DFT results

Within PBEsol, wurtzite GaN alloyed with Zn and Si at 8.33% and 8.33% of the cation sites, respectively (σ = 0, single SQS configuration, Ga₄₀Zn₄Si₄N₄₈) (remark: the same calculation in r2SCAN+rVV10 missed its lab check) is found to have an ion-clamped dielectric constant perpendicular to c of 5.83 and a high-frequency dielectric constant parallel to the c axis of 6.05.

chlorine incorporated in place of oxygen in an amorphous In-Ga-O network (In-to-Ga ratio of 2 to 1) (O site with Ga–O = 1.90 Å and In–O = 2.14, 2.20, 2.43 Å before defect formation, EF = E_CBM, chemical potentials from ½Cl₂ and ½O₂) was studied in HSE06 (relaxed in HSE06) (remark: a learned potential made the glass; not checked against measurements; one site in one model), where its formation energy in charge state +1 equals 2.40 eV.